Relaxed structures from a DFT study of the ligand transfer F* + BBr3 → Br* + BFBr2, which hands Br to a top Ga atom (originally bonded to 5 F) on GaF3(01-12) at its fivefold site

They can include metastable forms and reference structures, such as a clean host or a free molecule. Learned potentials proposed many of the starting structures, and made any amorphous part.

A slab (BBr3F144Ga48), relaxed in r2SCAN+rVV10 with the first 56 atoms held:
196
Lattice="14.2072 0 0 0.9766 14.1736 0 0 0 27.5" pbc="T T F"
F 6.819 0.623 6
F 13.922 0.623 6
F 3.511 4.167 6.001
F 10.614 4.166 6
F 7.306 7.71 6
F 14.411 7.71 6
F 3.999 11.253 6
F 11.103 11.253 6
F 2.131 0.551 7.268
F 9.235 0.551 7.268
F 4.355 1.89 7.332
F 11.459 1.89 7.331
F 5.927 4.095 7.269
F 13.031 4.095 7.268
F 1.047 5.433 7.332
F 8.151 5.433 7.331
F 2.62 7.638 7.269
F 9.723 7.638 7.268
F 4.843 8.977 7.332
F 11.947 8.977 7.331
F 6.415 11.182 7.269
F 13.519 11.181 7.269
F 1.536 12.52 7.332
F 8.639 12.52 7.331
Ga 0.254 0.226 7.605
Ga 7.357 0.226 7.605
Ga 4.05 3.77 7.606
Ga 11.153 3.77 7.605
Ga 0.742 7.313 7.606
Ga 7.846 7.313 7.605
Ga 4.538 10.857 7.605
Ga 11.642 10.857 7.605
Ga 3.792 0.278 8.02
Ga 10.896 0.278 8.02
Ga 0.484 3.821 8.02
Ga 7.588 3.821 8.02
Ga 4.28 7.365 8.02
Ga 11.384 7.365 8.02
Ga 0.973 10.908 8.02
Ga 8.076 10.908 8.02
F 7.137 2.047 8.249
F 14.241 2.047 8.249
F 2.252 3.317 8.225
F 9.355 3.317 8.225
F 3.829 5.591 8.25
F 10.933 5.591 8.249
F 6.048 6.86 8.226
F 13.151 6.86 8.225
F 7.626 9.134 8.249
F 14.729 9.134 8.25
F 2.74 10.403 8.225
F 9.844 10.403 8.225
F 4.318 12.678 8.249
F 11.421 12.678 8.249
F 6.536 13.947 8.225
F 13.639 13.947 8.225
F 4.571 3.437 9.46
F 11.675 3.45 9.466
F 1.265 6.987 9.464
F 8.372 6.984 9.461
F 12.168 10.534 9.461
F 5.022 10.565 9.518
F 1.751 14.083 9.467
F 8.858 14.08 9.464
F 3.419 0.864 9.715
F 10.522 0.883 9.708
F 7.214 4.423 9.71
F 14.325 4.415 9.716
F 3.881 7.983 9.693
F 11.013 7.968 9.709
F 7.712 11.507 9.71
F 14.83 11.517 9.711
F 4.803 5.774 10.826
F 6.262 7.959 10.835
F 10.059 11.519 10.847
F 5.768 0.884 10.851
F 12.869 0.895 10.856
F 1.014 2.248 10.884
F 8.115 2.246 10.874
F 2.459 4.432 10.868
F 9.565 4.433 10.86
F 11.914 5.789 10.872
F 13.366 7.977 10.867
F 1.505 9.328 10.866
F 8.628 9.317 10.868
F 5.297 12.856 10.946
F 12.403 12.879 10.868
F 2.97 11.52 10.959
Ga 0.466 0.47 11.219
Ga 7.569 0.464 11.218
Ga 4.262 4.003 11.208
Ga 11.37 4.014 11.218
Ga 0.963 7.555 11.214
Ga 8.067 7.553 11.212
Ga 11.859 11.102 11.212
Ga 4.769 11.083 11.337
Ga 4.512 7.545 11.42
Ga 4.024 0.467 11.483
Ga 11.129 0.476 11.478
Ga 0.719 4.017 11.499
Ga 7.823 4.016 11.477
Ga 11.619 7.563 11.476
Ga 1.207 11.106 11.481
Ga 8.323 11.096 11.477
F 2.211 0.059 11.834
F 9.321 0.058 11.824
F 3.729 2.304 11.831
F 10.833 2.306 11.837
F 6.011 3.604 11.827
F 13.115 3.603 11.837
F 7.529 5.845 11.837
F 0.423 5.851 11.838
F 2.712 7.131 11.826
F 9.811 7.133 11.827
F 11.325 9.39 11.836
F 6.54 10.624 11.816
F 13.602 10.678 11.81
F 0.899 12.938 11.836
F 8.021 12.925 11.833
F 4.226 9.339 11.865
F 0.087 1.114 12.982
F 7.214 1.114 12.983
F 3.905 4.66 12.979
F 11.002 4.652 12.99
F 0.631 8.192 12.993
F 7.678 8.176 12.989
F 11.494 11.741 12.977
F 11.659 0.138 13.236
F 4.59 0.163 13.222
F 8.364 3.693 13.238
F 5.058 7.117 13.163
F 12.165 7.222 13.226
F 1.702 10.742 13.229
F 8.879 10.737 13.222
F 4.52 11.592 13.152
F 1.243 3.695 13.263
F 2.473 1.072 14.42
F 4.895 2.442 14.431
F 6.277 4.599 14.44
F 10.076 8.134 14.406
F 6.805 11.625 14.447
F 13.857 11.673 14.426
F 9.154 13.074 14.403
F 9.581 1.03 14.482
F 11.954 2.448 14.464
F 13.379 4.572 14.483
F 1.544 5.986 14.45
F 8.664 5.998 14.505
F 5.327 9.406 14.485
F 12.466 9.531 14.472
F 2.031 13.078 14.466
F 2.996 8.065 14.616
Ga 0.684 0.699 14.661
Ga 7.777 0.683 14.672
Ga 4.492 4.22 14.653
Ga 11.57 4.241 14.68
Ga 1.144 7.773 14.694
Ga 8.286 7.795 14.674
Ga 12.066 11.332 14.668
Ga 4.816 7.683 14.953
Ga 5.032 11.258 14.986
Ga 4.276 0.69 15.069
Ga 11.389 0.679 15.098
Ga 8.078 4.215 15.098
Ga 11.857 7.777 15.077
Ga 1.443 11.314 15.077
Ga 8.579 11.321 15.072
Ga 0.969 4.231 15.156
F 2.856 3.789 15.348
F 6.616 7.294 15.344
F 3.232 10.798 15.293
F 10.431 10.85 15.341
F 6.138 0.231 15.369
F 13.243 0.249 15.359
F 0.516 2.368 15.437
F 7.609 2.371 15.418
F 9.927 3.789 15.383
F 4.334 5.92 15.45
F 11.399 5.922 15.419
F 13.699 7.318 15.356
F 0.977 9.437 15.437
F 8.115 9.45 15.448
F 11.902 13.004 15.437
F 4.723 13.079 15.356
F 3.951 1.321 16.661
F 11.071 1.27 16.703
F 7.685 4.781 16.696
F 11.484 8.324 16.686
F 1.061 11.859 16.686
F 8.379 11.959 16.68
F 4.468 8.241 16.77
Br 0.629 4.947 17.3
Br 5.5 10.905 17.356
F 6.486 8.274 17.867
B 5.265 8.785 17.892
Br 4.236 8.702 19.527

A slab (BrF143Ga48), relaxed in r2SCAN+rVV10 with the first 56 atoms held:
192
Lattice="14.2072 0 0 0.9766 14.1736 0 0 0 27.5" pbc="T T F"
F 6.819 0.623 6
F 13.922 0.623 6
F 3.511 4.167 6.001
F 10.614 4.166 6
F 7.306 7.71 6
F 14.411 7.71 6
F 3.999 11.253 6
F 11.103 11.253 6
F 2.131 0.551 7.268
F 9.235 0.551 7.268
F 4.355 1.89 7.332
F 11.459 1.89 7.331
F 5.927 4.095 7.269
F 13.031 4.095 7.268
F 1.047 5.433 7.332
F 8.151 5.433 7.331
F 2.62 7.638 7.269
F 9.723 7.638 7.268
F 4.843 8.977 7.332
F 11.947 8.977 7.331
F 6.415 11.182 7.269
F 13.519 11.181 7.269
F 1.536 12.52 7.332
F 8.639 12.52 7.331
Ga 0.254 0.226 7.605
Ga 7.357 0.226 7.605
Ga 4.05 3.77 7.606
Ga 11.153 3.77 7.605
Ga 0.742 7.313 7.606
Ga 7.846 7.313 7.605
Ga 4.538 10.857 7.605
Ga 11.642 10.857 7.605
Ga 3.792 0.278 8.02
Ga 10.896 0.278 8.02
Ga 0.484 3.821 8.02
Ga 7.588 3.821 8.02
Ga 4.28 7.365 8.02
Ga 11.384 7.365 8.02
Ga 0.973 10.908 8.02
Ga 8.076 10.908 8.02
F 7.137 2.047 8.249
F 14.241 2.047 8.249
F 2.252 3.317 8.225
F 9.355 3.317 8.225
F 3.829 5.591 8.25
F 10.933 5.591 8.249
F 6.048 6.86 8.226
F 13.151 6.86 8.225
F 7.626 9.134 8.249
F 14.729 9.134 8.25
F 2.74 10.403 8.225
F 9.844 10.403 8.225
F 4.318 12.678 8.249
F 11.421 12.678 8.249
F 6.536 13.947 8.225
F 13.639 13.947 8.225
F 4.571 3.446 9.466
F 11.675 3.448 9.466
F 1.263 6.991 9.465
F 8.366 6.99 9.465
F 5.06 10.533 9.465
F 12.164 10.534 9.466
F 1.754 14.077 9.465
F 8.855 14.077 9.466
F 3.423 0.877 9.712
F 10.524 0.878 9.711
F 7.218 4.42 9.711
F 14.33 4.412 9.718
F 3.909 7.964 9.711
F 11.011 7.966 9.71
F 7.706 11.507 9.711
F 14.809 11.507 9.711
F 5.772 0.884 10.862
F 12.875 0.884 10.857
F 1.02 2.241 10.885
F 8.121 2.24 10.876
F 2.464 4.427 10.872
F 9.568 4.428 10.862
F 4.813 5.783 10.873
F 11.915 5.785 10.874
F 6.258 7.971 10.86
F 13.362 7.974 10.861
F 1.504 9.327 10.873
F 8.608 9.328 10.875
F 2.952 11.513 10.862
F 10.055 11.516 10.861
F 5.301 12.869 10.874
F 12.404 12.871 10.874
Ga 0.472 0.466 11.217
Ga 7.576 0.465 11.221
Ga 4.268 4.007 11.22
Ga 11.373 4.009 11.22
Ga 0.958 7.551 11.219
Ga 8.061 7.552 11.219
Ga 4.756 11.094 11.219
Ga 11.859 11.096 11.219
Ga 4.029 0.469 11.481
Ga 11.133 0.471 11.479
Ga 0.724 4.013 11.502
Ga 7.826 4.014 11.482
Ga 4.516 7.555 11.48
Ga 11.618 7.558 11.478
Ga 1.209 11.099 11.481
Ga 8.313 11.101 11.481
F 2.221 0.045 11.824
F 9.324 0.049 11.826
F 3.738 2.297 11.842
F 10.838 2.299 11.839
F 6.017 3.592 11.827
F 13.118 3.592 11.828
F 0.423 5.845 11.84
F 7.529 5.842 11.839
F 2.707 7.135 11.826
F 9.809 7.136 11.824
F 4.223 9.384 11.84
F 11.324 9.387 11.838
F 6.505 10.678 11.825
F 13.607 10.68 11.828
F 0.915 12.928 11.837
F 8.019 12.929 11.841
F 0.102 1.094 12.984
F 7.212 1.1 12.991
F 3.91 4.645 12.988
F 11.006 4.641 12.99
F 0.597 8.191 12.988
F 7.692 8.187 12.988
F 4.391 11.727 12.988
F 11.494 11.733 12.989
F 4.573 0.123 13.234
F 11.67 0.129 13.234
F 8.364 3.672 13.237
F 5.056 7.213 13.235
F 12.153 7.217 13.231
F 1.744 10.754 13.236
F 8.854 10.759 13.236
F 1.25 3.688 13.261
F 2.485 1.007 14.438
F 13.382 4.565 14.445
F 2.969 8.103 14.445
F 10.065 8.111 14.439
F 6.766 11.644 14.442
F 9.586 1.017 14.455
F 4.867 2.428 14.478
F 11.968 2.435 14.476
F 6.28 4.559 14.46
F 1.543 5.98 14.484
F 8.656 5.98 14.472
F 5.351 9.516 14.477
F 12.439 9.526 14.476
F 13.868 11.642 14.465
F 2.045 13.056 14.459
F 9.142 13.066 14.479
Ga 0.683 0.677 14.669
Ga 7.783 0.69 14.682
Ga 4.479 4.226 14.676
Ga 11.582 4.232 14.68
Ga 1.168 7.782 14.679
Ga 8.266 7.775 14.678
Ga 4.966 11.314 14.677
Ga 12.063 11.323 14.681
Ga 4.281 0.666 15.093
Ga 11.39 0.672 15.095
Ga 8.084 4.216 15.099
Ga 4.768 7.753 15.095
Ga 11.859 7.763 15.089
Ga 1.468 11.302 15.098
Ga 8.563 11.301 15.096
Ga 0.963 4.225 15.161
F 6.137 0.239 15.375
F 13.242 0.225 15.361
F 0.52 2.346 15.423
F 7.628 2.365 15.439
F 2.834 3.765 15.356
F 9.937 3.777 15.371
F 4.312 5.902 15.432
F 11.416 5.909 15.429
F 6.623 7.32 15.372
F 13.716 7.347 15.351
F 8.111 9.449 15.435
F 1.015 9.453 15.444
F 3.322 10.86 15.368
F 10.418 10.872 15.375
F 4.809 12.987 15.434
F 11.906 12.996 15.436
F 3.905 1.221 16.697
F 11.037 1.237 16.701
F 7.74 4.792 16.703
F 4.406 8.318 16.699
F 11.494 8.31 16.699
F 1.133 11.887 16.701
F 8.195 11.863 16.699
Br 0.523 4.878 17.303
